Computed values

We ran DFT-r2SCAN on CrB-type CoTh and found that its density is 11.83 g/cm³, its E_compound − E_competing phases is -55 meV atom⁻¹, its cohesive energy (E_coh) is 5.50 eV per atom and its D(E_F) is 0.65 per eV per atom. When V2SnO7 (space group No. 205) is calculated with r2SCAN+rVV10, the density is 3.31 g/cm³, the E_compound − E_competing phases is 35 meV atom⁻¹ and the cohesive energy (E_coh) is 5.63 eV per atom. We ran DFT-r2SCAN on Ti3TlC (space group Pm-3m) and found that its density is 7.83 g/cm³, its E_compound − E_competing phases is 15 meV atom⁻¹, its cohesive energy (E_coh) is 5.28 eV per atom and its D(E_F) is 0.58 per eV per atom. We ran r2SCAN+rVV10 on MnRhBi3 (space group Cmmm) and found that its density is 10.41 g/cm³, its E_compound − E_competing phases is 22 meV atom⁻¹, its cohesive energy (E_coh) is 3.55 eV per atom and its D(E_F) is 0.38 per eV per atom. When SnLa2O (space group No. 129) is calculated with r2SCAN+rVV10, the density is 6.50 g/cm³, the E_compound − E_competing phases is -10 meV atom⁻¹, the cohesive energy (E_coh) is 5.79 eV per atom and the D(E_F) is 0.27 per eV per atom. When HfNi5 (space group F-43m) is calculated with DFT-r2SCAN, the density is 10.81 g/cm³, the E_compound − E_competing phases is 19 meV atom⁻¹, the cohesive energy (E_coh) is 5.25 eV per atom and the D(E_F) is 0.71 per eV per atom. We ran DFT-r2SCAN on Rb3SnO3NH2 (space group No. 2) and found that its density is 4.05 g/cm³, its E_compound − E_competing phases is 47 meV atom⁻¹ and its cohesive energy (E_coh) is 3.54 eV per atom. When Bi8In2Pd30P (space group No. 123) (treated as non-magnetic) is calculated with DFT-r2SCAN, the density is 12.12 g/cm³, the cohesive energy (E_coh) is 3.93 eV per atom and the D(E_F) is 0.399 per eV per atom. We ran DFT-r2SCAN on CoNdAsH (space group No. 129) and found that its density is 7.61 g/cm³, its E_compound − E_competing phases is 72 meV atom⁻¹ and its D(E_F) is 0.46 per eV per atom. We ran DFT-r2SCAN on CdV2C (space group No. 194) and found that its density is 7.13 g/cm³, its E_compound − E_competing phases is 67 meV atom⁻¹, its cohesive energy (E_coh) is 4.87 eV per atom and its D(E_F) is 0.51 per eV per atom. We ran r2SCAN+U on Ti2YO5 (space group No. 31) and found that its density is 4.30 g/cm³ and its E_compound − E_competing phases is 71 meV atom⁻¹. We ran r2SCAN+rVV10 on Sn8MnMg7Cu16Te32 (space group No. 121) and found that its density is 5.53 g/cm³, its E_compound − E_competing phases is 27 meV atom⁻¹ and its cohesive energy (E_coh) is 3.31 eV per atom. We ran r2SCAN+U on Na32Mn7O32C (space group No. 1) and found that its density is 2.91 g/cm³ and its E_compound − E_competing phases is 40 meV atom⁻¹. We ran DFT-PBEsol on Tl2PbBi (space group P4mm) and found that its density is 11.42 g/cm³ and its D(E_F) is 0.39 per eV per atom. We ran DFT-r2SCAN on Sc7Ag8PrBa16O32 (space group No. 139) and found that its density is 5.68 g/cm³ and its E_compound − E_competing phases is 27 meV atom⁻¹. When VCu16Bi7O32 (space group No. 5) is calculated with r2SCAN+U, the density is 8.02 g/cm³, the E_compound − E_competing phases is 74 meV atom⁻¹ and the D(E_F) is 0.15 per eV per atom. We ran revTPSS on CdAg2Th (space group No. 225) and found that its density is 10.63 g/cm³ and its D(E_F) is 0.41 per eV per atom. We ran r2SCANh on Ca7SbSi8Te8O48 (space group No. 1) and found that its density is 4.72 g/cm³ and its E_compound − E_competing phases is 70 meV atom⁻¹. We ran r2SCAN+rVV10 on Fe5B6 (space group Cmmm) and found that its density is 6.64 g/cm³, its E_compound − E_competing phases is 53 meV atom⁻¹, its cohesive energy (E_coh) is 5.88 eV per atom and its D(E_F) is 0.46 per eV per atom. We ran DFT-r2SCAN on Zn7Au2Cu2 (space group No. 12) and found that its density is 10.21 g/cm³, its E_compound − E_competing phases is 14 meV atom⁻¹, its cohesive energy (E_coh) is 2.40 eV per atom and its D(E_F) is 0.20 per eV per atom. When Ti2In2O7 (space group No. 227) is calculated with DFT-r2SCAN, the density is 5.91 g/cm³, the E_compound − E_competing phases is 111 meV atom⁻¹ and the cohesive energy (E_coh) is 5.64 eV per atom. We ran DFT-r2SCAN on Ag13Mg14 (space group No. 221) and found that its density is 5.90 g/cm³, its E_compound − E_competing phases is 2 meV atom⁻¹, its cohesive energy (E_coh) is 2.47 eV per atom and its D(E_F) is 0.28 per eV per atom. We ran DFT-r2SCAN on W5B18P (space group No. 156) and found that its density is 8.56 g/cm³, its E_compound − E_competing phases is 293 meV atom⁻¹, its cohesive energy (E_coh) is 6.49 eV per atom and its D(E_F) is 0.24 per eV per atom. When PbZrO4 (space group I41/a) is calculated with DFT-r2SCAN, the density is 8.24 g/cm³, the E_compound − E_competing phases is 47 meV atom⁻¹ and the cohesive energy (E_coh) is 5.62 eV per atom.